Simulation summary

PET-OMat-S (machine-learned potential) gives the (010) surface of Ta2Co3Cu3 [Cm] (9.0 Å film) a specific surface energy of 2.31 J/m². PET-MAD-S 1.6 (machine-learned potential) predicts that the (100) tetragonal MgIn2Ga2 surface [P4/mbm] (3.6 Å slab) has a specific surface energy of 0.64 J/m². DFT (r2SCAN) predicts that the (10-11) surface of PtPd3Cu3 [R-3] (11.0 Å film) has a specific surface energy of 1.84 J/m². DFT (PBEsol) predicts that the (110) monoclinic Ti3GaC surface [C2/m] (5.9 Å slab) has a specific surface energy of 2.57 J/m². MACE-MPA-0 (machine-learned potential) predicts that the (100) tetragonal Cs5AuBr4 surface [I4/mmm] (10.2 Å slab) has a specific surface energy of 0.21 J/m². hybrid DFT (HSE06) gives the (11-20) surface of CaHfO3 [R-3] (11.0 Å film) a specific surface energy of 1.30 J/m². DFT (PBEsol) predicts that the (001) orthorhombic NbPtAu surface [Cmcm] (9.2 Å slab) has a specific surface energy of 2.13 J/m². r2SCAN+rVV10 gives the (10-10) hexagonal V2ZnN surface [P6_3/mmc] (5.0 Å slab) a specific surface energy of 2.62 J/m². WC predicts that the (010) surface of Y2Rh2In [Immm] (8.7 Å film) (remark: doubtful: it includes the strain energy of another functional's geometry) has a specific surface energy of 1.67 J/m². DFT (r2SCAN) predicts that the (001) orthorhombic YAl surface [Cmcm] (6.6 Å slab) (remark: doubtful: it includes the strain energy of another functional's geometry) has a specific surface energy of 1.20 J/m². DFT (PBEsol) predicts that the (010) monoclinic Sc2V2O7 surface [C2/m] (8.9 Å slab) has a specific surface energy of 1.29 J/m². DFT (PBEsol) predicts that the (010) monoclinic LuSeO3F surface [P2_1/m] (6.9 Å slab) has a specific surface energy of 0.41 J/m².